formula	space group	case	method	result
As2TeS2	P21	-	HSE06	calculated energy band gap 2.01 eV
Be$_{2}$Ge$_{2}$OsRu	Amm2	temperature: 300	Boltzmann equation in PET-MAD, on a structure that the potential relaxed and DFT didn't	relative coherence contribution to the lattice thermal conductivity at 300 K (BTE, machine-learned potential) 0.63 %; MLIP-BTE ratio of four-phonon to total scattering for heat-conducting modes at T = 300 K 6.5 %; phonon mean free path at which the normalized cumulative κ$_{L}$ reaches 0.5 (BTE with an MLFF, T = 300 K) 38.6 nm; aa component of the lattice thermal conductivity tensor at 300 K (phonon Boltzmann equation, ML interatomic potential) 11.75 W/m-K; lattice thermal conductivity along the b axis at 300 K from the Boltzmann transport equation with a machine-learning potential 12.22 W/m-K; lattice thermal conductivity along the c axis at 300 K (BTE, MLIP) 15.84 W/m-K